## gas-phase ion-pair formation e⁻ + MgCp(SiH3) → Mg(SiH3)⁺ + Cp⁻ + e⁻
B2GP-PLYP-D3(BJ)//ωB97X-D3(BJ) results
remark: not checked against measurements
thermodynamic threshold (T = 0 K): 8.24 eV

## (101) surface of α-cristobalite SiO2 with 4.9 Q³ silanols per nm², reaction O-SiHCl2* + H2O2 → O-SiCl2(OH)* + H2O (oxidant's insertion; following O-H* + SiHCl3 → O-SiHCl2* + HCl; the grafted Si is bonded to one O of the surface), simulation box cross-sectional area: 1.63 nm2
r²SCAN+rVV10 results
reaction-induced change in the cell's outward surface dipole, with any gaseous byproduct removed, relative to the surface before the step: -0.28 e Å

## alpha-Al2O3, aluminum-site vanadium, charge -1, spin 3/2, about C3 symmetry, nucleus: Al with 6 O at 1.86 to 1.99 Å, 3.51 Å from the atom with the most spin, mean of 3 alike
PBEsol on HSE06 geometries results
remark: the isotropic part lacks core polarization
a_iso(²⁷Al): 5.92 MHz
²⁷Al anisotropic hyperfine constant b (A∥ = a + 2b): 0.63 MHz

## clean Ru(0001) surface, band of the C-C stretch of CH bonded to two C and Ru (mixed with the bend of CH bonded to two C and two Ru; the 4th highest in wavenumber of 4 such; one mode per cell) at the reacting site after the step RuCp2 → C10H9Ru* + H* (RuCp2 dissociates at a C-H bond of a ring), computational cell 1.0 nm² in area
r²SCAN+rVV10 results
remark: such values missed their lab check in r2SCAN+rVV10; the product may have lower forms
ω_harm: 1074 cm-1
harmonic band position after H → D exchange: 996 cm-1

## single Sb adatom at a close-packed step on the Ag(100) surface
transition-state theory on PBEsol with r²SCAN+rVV10's prefactor results
remark: the same calculation in r2SCAN+rVV10 missed its lab check on barriers
step-edge diffusion hop rate per path along the lower side of the step at 25 °C: 420000 s⁻¹
step-edge diffusion hop rate per path along the lower side of the step at 100 °C: 9.6e+06 s⁻¹
step-edge diffusion hop rate per path along the lower side of the step at 250 °C: 3.4e+08 s⁻¹
step-edge diffusion hop rate per path along the lower side of the step at 400 °C: 2.4e+09 s⁻¹

## 4H-SiC, Mg_Si–Mg_Si center, hk configuration on the Si sublattice, M = 2 μB (q = 0) and 3 μB (q = -1), metastable geometry in the 0 charge state
HSE06 hybrid DFT results
remark: may be a broken-symmetry spin state; the spin is unsure; such values missed their lab check
relaxation energy in charge state 0, from the equilibrium geometry of charge state -1: 0.26 eV
Huang–Rhys factor for lattice relaxation after the charge-state change -1 → 0, evaluated in charge state 0: 3.9
effective phonon frequency ħΩ for charge state 0 in the 0/-1 configuration coordinate diagram: 53 meV
relaxation energy in charge state -1, from the equilibrium geometry of charge state 0: 0.28 eV
Huang–Rhys factor for lattice relaxation after the charge-state change 0 → -1, evaluated in charge state -1: 4.2
effective phonon frequency ħΩ for charge state -1 in the 0/-1 configuration coordinate diagram: 57 meV

## H/Si(110) (1 ML, one H on each top Si), C atom (in C5H3F6O2; bonded to H and 2 C) of reacted hexafluoroacetylacetone (enol) (turned into C5H3F6O2 (with H from the slab, on Si)), at a coverage of 0.80/nm²
PBEsol ΔSCF on r²SCAN+rVV10 geometries results
remark: its lab check passed, but had no case like this; other products may be lower
C 1s binding energy (referenced to the vacuum level of the adsorbate-free surface, calibrated to one measured line): 289.62 eV

## bare Ir(111), band of the symmetric C-H stretch of CH2 bonded to C and Ir (mixed with the antisymmetric C-H stretch of CH3 bonded to C; one mode per cell) at the reacting site before the step Et* + H* → C2H6 (earlier: C2H6 dissociates at a bond to H), 1.0 nm² cell
DFT (PBEsol) results
average length of the stretching bonds: 1.103 Å

## reaction Rh(cod)(Cp)* → Rh(cod)* + (Cp)* on Rh(111) precovered with 7.6 O per nm², 1.57 nm² cell, cod: 1,5-cyclooctadiene
optB88-vdW//rev-vdW-DF2 results
remark: the same calculation in rev-vdW-DF2 missed its lab check on clean surfaces' barriers; the layer has a lower arrangement that the search missed; the search may have missed a lower arrangement of the layer; the path may rise further; any barrier to entering the layer is left out; only an estimate, as no saddle converged
Ea,app (from the gas-phase reactant): -0.76 eV

## amorphous In-Ga-Zn oxide (In:Ga:Zn = 3:1:1), O atom (of a hydroxyl; neighbours Ga at 1.88 Å (which has 4 O), Zn at 2.15 Å (5 O), In at 2.32 Å (6 O); H at 1.023 Å; 1.02 Å from the defect) at interstitial H (charge +1; as a hydroxyl; nearest metals In at 2.5 Å, Ga at 2.6 Å, Zn at 2.6 Å, In at 2.6 Å and In at 2.7 Å), 1 eV broadening, energy scale calibrated to ZnO's measured peak
r²SCAN with a full core hole results
remark: not checked against measurements; a learned potential made the glass
absolute height of the 1st of 2 peaks in the oxygen K-edge absorption spectrum: 1.02 Mb
cross section at the 2nd of 2 maxima in the O K-edge NEXAFS: 1.23 Mb

## amorphous InGaO_x (In/Ga = 2/1), Ga atom (bonded to 5 O; 3.75 Å from the defect) at an O vacancy with one H 2.6 Å away (charge -1; as H on metal; the missing O was bonded to 2 In and 1 Ga; the metals nearest to the vacant site are In at 1.4 Å, In at 1.9 Å, Ga at 2.2 Å, In at 3.4 Å and In at 3.4 Å)
HSE06 on r²SCAN geometries results
remark: such values missed their lab check; a learned potential made the glass; metals trap two of the electrons, and in HSE06 such forms are almost never as stable as charge +1
⁷¹Ga QCC (C_Q): 27.9 MHz

## (110) silicon with HfO2 over an interlayer of SiO2, O atom (bonded to 3 Hf at 2.01 to 2.04 Å; 2.2 Å from the defect's centre; 1.3 Å into the amorphous HfO2 from the SiO2/HfO2 interface nearest the channel's upper face) at an O vacancy (charge 0; 0.6 Å into the amorphous SiO2 from the SiO2/HfO2 interface nearest the channel's upper face) in a stack
HSE06 ΔSCF results
remark: atoms' shifts narrowly missed their lab check; one small model of the interface
O 1s core-level shift (CLS) referenced to the same atom in the defect-free cell: 0.25 eV